DFT results

| compound | space group | case | functional | remark | result |
|---|---|---|---|---|---|
| rhodium aluminide | Pm-3m, #221 | vacancy-mediated migration of Cd, replacing rhodium, with a rhodium-site vacancy as its partner | r²SCAN | not checked against measurements; an upper bound; activation energies built on it missed their lab check | migration barrier (in all three dimensions) 3.57 eV; top of the highest hop in which the guest moves (above the lowest guest-vacancy pair) 1.39 eV |
| Ta<sub>4</sub>N<sub>5</sub> | I4/m, #87 | interstitial Ni diffusion | r²SCAN | not checked against measurements | migration barrier (along [001]) 4.83 eV; upper bound on the migration barrier (in all three dimensions) 4.86 eV; solution energy at the highest saddle (against bulk Ni) 7.01 eV |
| diffusion of the pair of substitutional Ni and a vacancy on Si sites along the (114)[1-10] symmetric tilt grain boundary in C11b WSi2 | - | - | r²SCAN | not checked against measurements | migration barrier (along [1-10]) 1.94 eV; migration barrier (along [22-1]) 4.43 eV; migration barrier in the easiest direction minus the bulk's 1.41 eV |
| diffusion of the pair of substitutional Cu and a vacancy on Al sites along the Σ5 (310)[001] symmetric tilt grain boundary in L12 Al3Sc | - | - | r²SCAN | not checked against measurements | migration barrier (along [001]) 1.30 eV; migration barrier (along [1-30]) 2.36 eV; migration barrier in the easiest direction minus the bulk's 0.15 eV; migration barrier in the easiest direction minus the bulk's, plus the segregation energy -1.62 eV |
| hafnium diboride | P6/mmm, #191 | interstitial Ag diffusion | optB86b-vdW on r2SCAN geometries | not checked against measurements; a lower path may be missing | migration barrier (within the (001) plane) 3.90 eV; upper bound on the migration barrier (in all three dimensions) 4.14 eV; migration barrier as a true interstitial, never resting on a host atom's site 0.18 eV |
| columbium carbide | Fm-3m, #225 | vacancy-mediated migration of In, replacing niobium, with a niobium-site vacancy as its partner | PBEsol on r2SCAN geometries | not checked against measurements; the ideal crystal is unstable in this method; an upper bound; activation energies built on it missed their lab check | migration barrier (in all three dimensions) 3.67 eV; top of the highest hop in which the guest moves (above the lowest guest-vacancy pair) 1.54 eV |
| TiAlN<sub>2</sub> | I4<sub>1</sub>/amd, #141 | interstitial vanadium diffusion, ordered alloy | PBEsol on r2SCAN geometries | not checked against measurements; a lower, disordered structure isn't counted | migration barrier (along [001]) 0.79 eV; migration barrier (in all three dimensions) 0.89 eV; solution energy at the highest saddle (against bulk V) 8.86 eV |
| diffusion of the interstitial O along the coincidence interface of Si-terminated NiSi2(111) with Si-terminated 3C-SiC(111) | - | 9:13 surface unit cells, twist angle 13.9°, in-plane strain in SiC of 2.9% and 2.9% | RPBE | the same calculation in r2SCAN missed its lab check; an idealized interface | migration barrier (along [-101]) 1.82 eV; migration barrier (along [1-21]) 1.82 eV; migration barrier in the easiest direction minus the bulk's 0.98 eV; migration barrier in the easiest direction minus the bulk's, plus the segregation energy -1.10 eV |
| iridium(IV) oxide | P4<sub>2</sub>/mnm, #136 | vacancy-mediated migration of Na, replacing iridium, with an iridium-site vacancy as its partner | r²SCAN | not checked against measurements; a structure wasn't relaxed in its final electronic state; a saddle isn't fully relaxed; activation energies built on it missed their lab check | migration barrier (along [1-10]) 4.02 eV; upper bound on the migration barrier (within the (1-10) plane) 4.38 eV; upper bound on the migration barrier (in all three dimensions) 4.76 eV; top of the highest hop in which the guest moves (above the lowest guest-vacancy pair) 1.60 eV |
| moly disilicide | I4/mmm, #139 | vacancy-mediated migration of Sc, replacing molybdenum, with a molybdenum-site vacancy as its partner | PBEsol on r2SCAN geometries | not checked against measurements; an upper bound; activation energies built on it missed their lab check | migration barrier (within the (001) plane) 6.09 eV; upper bound on the migration barrier (in all three dimensions) 8.88 eV; top of the highest hop in which the guest moves (above the lowest guest-vacancy pair) 3.14 eV |
| TaN | P-62m | Ag migration by the vacancy mechanism, on Ta's site, paired with a vacancy of Ta | r²SCAN | not checked against measurements; activation energies built on it missed their lab check | migration barrier (along [001]) 4.34 eV; upper bound on the migration barrier (in all three dimensions) 5.90 eV; top of the highest hop in which the guest moves (above the lowest guest-vacancy pair) 4.34 eV |
| Nb<sub>4</sub>N<sub>3</sub> | I4/mmm, #139 | vacancy-mediated migration of Ir, replacing niobium, with a niobium-site vacancy as its partner | r²SCAN | not checked against measurements; activation energies built on it missed their lab check | migration barrier (within the (001) plane) 3.74 eV; upper bound on the migration barrier (in all three dimensions) 4.07 eV; top of the highest hop in which the guest moves (above the lowest guest-vacancy pair) 2.30 eV |
| wurtzite ZnO | P63mc | Au migration by the interstitial mechanism, path: the lowest for long-range travel, charge +1 | GGA-PBEsol | not checked against measurements | migration barrier 1.01 eV |
| pentatitanium trisilicide | P6<sub>3</sub>/mcm, #193 | vacancy-mediated migration of Ir, replacing titanium, with a titanium-site vacancy as its partner | PBEsol on r2SCAN geometries | not checked against measurements; activation energies built on it missed their lab check | migration barrier (along [001]) 3.04 eV; upper bound on the migration barrier (in all three dimensions) 3.55 eV; top of the highest hop in which the guest moves (above the lowest guest-vacancy pair) 2.71 eV |
| ruthenium monosilicide | Pm-3m, #221 | vacancy-mediated migration of Re, replacing silicon, with a silicon-site vacancy as its partner | PBEsol on r2SCAN geometries | not checked against measurements; activation energies built on it missed their lab check | migration barrier (in all three dimensions) 2.21 eV; top of the highest hop in which the guest moves (above the lowest guest-vacancy pair) 2.01 eV |
| anatase titanium(IV) oxide | I4<sub>1</sub>/amd, #141 | interstitial He diffusion, path: the lowest for long-range travel, charge 0 | r²SCAN | not checked against measurements | migration barrier 0.20 eV; migration volume (positive if pressure raises the barrier) 1.4 Å³; slope of the migration barrier with tensile biaxial strain in the (001) plane 23 meV/%; slope of the migration barrier with tensile strain under uniaxial stress along [100] (minimum over orientations) -13 meV/%; slope of the migration barrier with tensile strain under uniaxial stress along [100] (maximum over orientations) 32 meV/% |
| titanium(IV) carbide | Fm-3m, #225 | vacancy-mediated migration of Sb, replacing carbon, with a carbon-site vacancy as its partner | RPBE on r2SCAN geometries | not checked against measurements; activation energies built on it missed their lab check | migration barrier (in all three dimensions) 2.67 eV; top of the highest hop in which the guest moves (above the lowest guest-vacancy pair) 1.73 eV |
| dipalladium silicide | P-62m, #189 | vacancy-mediated migration of Nb, replacing palladium, with a palladium-site vacancy as its partner | PBEsol on r2SCAN geometries | not checked against measurements; activation energies built on it missed their lab check | migration barrier (within the (001) plane) 1.91 eV; top of the highest hop in which the guest moves (above the lowest guest-vacancy pair) 1.91 eV |
| molybdenum hemicarbide | Pbcn, #60 | interstitial Ta diffusion, axes a < c < b | r²SCAN | not checked against measurements | migration barrier (in all three dimensions) 1.91 eV; solution energy at the highest saddle (against bulk Ta) 6.86 eV; energy of the true interstitial above the lowest form, where it takes a host atom's site 0.88 eV; migration barrier as a true interstitial, never resting on a host atom's site 1.02 eV |
| zinc blende gallium monoarsenide | - | diffusion of As-site S via As vacancies, path: the lowest for long-range travel, charge -2 | r²SCAN | - | migration barrier 3.13 eV |
| rhodium monosilicide | Pnma, #62 | interstitial Ru diffusion, c > a > b | r²SCAN | not checked against measurements | migration barrier (along [010]) 1.28 eV; migration barrier (within the (001) plane) 2.32 eV; migration barrier (in all three dimensions) 2.42 eV; solution energy at the highest saddle (against bulk Ru) 4.38 eV; energy of the true interstitial above the lowest form, where it takes a host atom's site 0.32 eV; migration barrier as a true interstitial, never resting on a host atom's site 1.85 eV |
| Ag | Fm-3m | Li migration by the vacancy mechanism, on Ag's site, paired with a vacancy of Ag | PBEsol on r2SCAN geometries | not checked against measurements | migration barrier (in all three dimensions) 0.69 eV; top of the highest hop in which the guest moves (above the lowest guest-vacancy pair) 0.32 eV; solute-vacancy binding energy (positive if they attract) 0.00 eV |
| diffusion of the pair of substitutional As and a vacancy on Si sites along the coherent interface of C54 TiSi2(001) with O-terminated α-quartz SiO2(0001) | - | 0.1° twist, 1:1 matching of 2D unit cells, -2.9% and -3.4% strain on the SiO<sub>2</sub> side, axes a, b, c in order of increasing length | r²SCAN | this method missed its lab check; an idealized interface | migration barrier (along [110]) 1.67 eV; migration barrier (in the plane, perpendicular to [110]) 1.67 eV; migration barrier in the easiest direction minus the bulk's 0.97 eV; migration barrier in the easiest direction minus the bulk's, plus the segregation energy -1.43 eV |
| diffusion of the interstitial H along the Σ5 (310)[001] symmetric tilt grain boundary in fluorite CoSi2 | - | - | r²SCAN | not checked against measurements | migration barrier (along [001]) 0.89 eV; migration barrier (along [1-30]) 1.15 eV; migration barrier in the easiest direction minus the bulk's 0.68 eV; migration barrier in the easiest direction minus the bulk's, plus the segregation energy -0.15 eV |